Simulation summary

Calculations on the reaction HfCp(NMe2)3 → Hf(C5H5)(NMe2)2* + NMe2* (HfCp(NMe2)3 = (cyclopentadienyl)tris(dimethylamido)hafnium) at a full inhibitor layer of butanoic acid (bound by nPrCOOH → C4H7O* + O* + ½ H2; 4.0 per nm²) on bare W(110) (1.48 nm² cell, gas at 10 Pa) with transition-state theory on r²SCAN+rVV10 (remark: not checked against measurements; from a constrained structure, not a true saddle; with estimated vibrations) yield a log10 of the attempt frequency for reaction from the adsorbed state in s⁻¹ at 250 °C of 8.2 and a lg(k/s⁻¹) for the reaction starting from the adsorbed state, 250 °C of -24.9.
With transition-state theory on r²SCAN+rVV10, we obtain for the reaction Hf(OtBu)4 → Hf(OtBu)3* + OtBu* (Hf(OtBu)4 = tetrakis(tert-butoxo)hafnium) at a full inhibitor layer of butylphosphonic acid (bound by BuPO3H2 → PC4H10O3* + ½ H2; 5.7 per nm²) on clean Ru(0001) surface (1.57 nm² cell, gas at 10 Pa) (remark: not checked against measurements; a surface atom is drawn up, over an unknown barrier; from a constrained structure, not a true saddle; the reference layer relaxed to a lower form; with estimated vibrations) a log10 of the attempt frequency for reaction from the adsorbed state in s⁻¹ at 250 °C of 11.8 and a lg(k/s⁻¹) for the reaction starting from the adsorbed state, 250 °C of -59.1.
Calculations on the reaction O-[C4H12NSi]* + HfCp2Cl2 → O-Hf(C5H5)2Cl* + [C4H12NSi]Cl (HfCp2Cl2 = dichlorobis(cyclopentadienyl)hafnium) at a full inhibitor layer of bis(dimethylamino)dimethylsilane (bound by SiMe2(NMe2)2 + H* → SiC4H12N* + C2H7N; 2.1 per nm²), less one molecule per cell, on amorphous SiO2 with 4.1 OH per 100 Å² of surface (1.45 nm² cell, gas at 10 Pa) with transition-state theory on r²SCAN+rVV10 (remark: not checked against measurements; a spectator ligand has slipped on or left its metal; one patch of a glass that a learned potential made; the reference layer relaxed to a lower form; the slab has a lower form; with estimated vibrations) yield a log10 of the attempt frequency for reaction from the adsorbed state in s⁻¹ at 250 °C of 11.7 and a lg(k/s⁻¹) for the reaction starting from the adsorbed state, 250 °C of -17.3.